Formula	System	Method	Remark	Result
CH3C(CH3)O adsorbed on Si-terminated C54-TiSi2(111)	-	RPBE//rev-vdW-DF2	the same calculation in rev-vdW-DF2 missed its lab check	adsorption energy, with more negative values meaning stronger binding -0.10 eV; E_form (ref. CH4(g), H2O(g), H2(g)) 3.07 eV
atomic H adsorbed on α-cristobalite SiO2(101) with 4.9 Si-H per nm²	θ = 0.61 nm⁻²	HSE06-D3//r²SCAN+rVV10	not checked against measurements; at best metastable, as a reacted form is lower in r2SCAN+rVV10	Ead (negative values indicate attraction to the surface) -0.04 eV; binding energy relative to ½ H2 (negative = more stable than ½ H2) 2.23 eV